* ZnGaON (space group Pca21): r2SCAN meta-GGA E_form -1.14 eV atom⁻¹